Calculated properties

According to PET-OMat-S (machine-learned potential), Sr$_2$PdIn$_3$ (space group #8) has a formation energy of -0.55 eV per atom.
At the GGA-PBEsol level, LaHf3 (space group Cmmm) shows a formation energy of 0.25 eV per atom.
At the PET-MAD-S 1.6 (machine-learned potential) level, Ti$_2$Al (space group #140) shows a formation energy of -0.19 eV per atom.
According to PET-MAD-S 1.6 (machine-learned potential), CuAlGaS$_3$Br (space group #8) has a formation energy of -0.97 eV per atom.
According to HSE, Sc$_2$TiZn$_3$ (space group #65) has a formation energy of -0.32 eV per atom.
According to optB88-vdW, HgZnSSe (space group #8) (remark: doubtful: it includes the strain energy of another functional's geometry) has a formation energy of -0.45 eV per atom.
At the rMS-RPBEl level, Hf2NiSn3 (space group R-3m) shows a formation energy of -0.15 eV per atom.
According to GGA-PBEsol, WP$_4$ (space group #15) has a formation energy of -0.32 eV per atom.
According to HSE, TiTe$_2$ (space group #139) (remark: doubtful: it includes the strain energy of another functional's geometry) has a formation energy of -0.36 eV per atom. Experimentally, TiTe2 (P-3m1) has a formation enthalpy of -50.9 kcal/mol, or -0.736 eV/atom.
According to DFT-LDA, TiMoS$_2$Se$_2$ (space group #187) has a formation energy of -1.04 eV per atom.
According to r²SCAN, NaBiS$_2$ (space group #141) has a formation energy of -0.88 eV per atom.
According to MS0, Tl$_2$SnMg$_2$Te$_4$ (space group #12) (remark: doubtful: it includes the strain energy of another functional's geometry) has a formation energy of -0.51 eV per atom.